DFT results

Q: What does RPBE//r2SCAN+rVV10 give for the reaction O-SiMe3* + Hf(NEtMe)4 → O-Hf(NEtMe)3* + SiMe3(NEtMe) (inhibitor's displacement; following O-H* + SiMe3(NMe2) → O-SiMe3* + HNMe2; the grafted Si is bonded to one O of the surface) on hydroxylated α-cristobalite SiO₂(101) with 4.9 single silanols per nm² (lateral cell area of 1.63 nm²) (remark: not checked against measurements; includes a rearrangement after desorption; other bonds change too)?
A: The desorption energy of the volatile product is -2.87 eV.

Task: estimate the HSE06-D3(BJ)//r2SCAN+rVV10 result for the reaction H* + H* → H2(g) (recombinative desorption; both atoms leave one Si atom) with both atoms from the first of two neighbouring top atoms that aren't dimerised (SiH-H and SiH-H) on H-covered Si(001)-2×1 (2.36 nm² cell) (remark: not checked against measurements; includes a rearrangement after desorption).
Answer: desorption energy of the volatile product -0.09 eV

Q: What does rev-vdW-DF2//r2SCAN+rVV10 give for the reaction O-H* + SiMe3(NMe2) → O-SiMe3* + HNMe2 (first ligand exchange) on hydroxylated monoclinic HfO2(-111), with 2.3 terminal OH, 2.3 bridging OH and 2.3 H2O per nm² (lateral cell size 1.31 nm²) (remark: not checked against measurements; includes a rearrangement after desorption; the by-product is still bonded)?
A: The energy of desorption of the volatile reaction product is -0.32 eV.